Simulation summary

Task: estimate the rev-vdW-DF2 result for the band of the bend of SiH bonded to three Si (8 modes per cell) at the reacting site before the step Si-H* + RuCp2 → Si-Ru(C5H5)* + CpH on 2×1-reconstructed (100) face of silicon with one hydrogen atom chemisorbed on every dimer atom (computational cell 1.2 nm² in area) (remark: not checked against measurements).
Answer: IR band intensity per simulation cell (electric field along the surface normal) 0.8 km/mol

Q: What does DFT (r2SCAN) give for H_i near the a-Al<sub>2</sub>O<sub>3</sub>/a-SiO<sub>2</sub> interface (site in a-Al<sub>2</sub>O<sub>3</sub> at 2.1 Å from interface no. 1, bound to 1 O in the +1 state and to 2 Al in the -1 state) (remark: one site in one model; its depth differs with its charge; the same calculation in HSE06 missed its lab check)?
A: The Fermi level above the amorphous Al<sub>2</sub>O<sub>3</sub> VBM at which charge states +1 and -1 have equal formation energy is 2.51 eV.